The (100) surface of In3P2As in Pmn21 (10.5 Å film) was studied in r2SCAN, where its electron affinity equals 4.0 eV.